DFT results

With rev-vdW-DF2, we obtain for H2O adsorbed on Mo/N-terminated β-Mo2N(001) a minimum adsorbate–surface O–Mo distance of 2.29 angstrom and a r(O–H) within the adsorbate of 0.98 angstrom.
Calculations on COOH adsorbed on Mo(321) with rev-vdW-DF2 yield a minimum adsorbate–surface O–Mo distance of 2.19 angstrom, a minimum adsorbate–surface C–Mo distance of 2.12 angstrom, a r(O–C) within the adsorbate of 1.34 angstrom and a r(O–H) within the adsorbate of 0.98 angstrom.
Calculations on CH₃O on the Si-terminated (110) surface of Mo₅Si₃ with rev-vdW-DF2 yield a minimum adsorbate–surface O–Mo distance of 2.10 angstrom, a longest carbon-hydrogen bond length in the adsorbate of 1.11 angstrom and a r(C–O) within the adsorbate of 1.43 angstrom.
With r²SCAN+rVV10, we obtain for O-adsorbed freestanding monolayer MoSe₂ (coverage of 0.66 × 10¹⁴ cm⁻²) a shortest O-Mo bond length between adsorbate and surface of 1.98 angstrom.
Calculations on CO₂ on the Si-terminated (110) surface of Mo₃Si with rev-vdW-DF2 yield a minimum adsorbate–surface O–Mo distance of 2.12 angstrom, a minimum adsorbate–surface C–Si distance of 1.94 angstrom, a minimum adsorbate–surface C–Mo distance of 2.45 angstrom and a longest oxygen-carbon bond length in the adsorbate of 1.30 angstrom.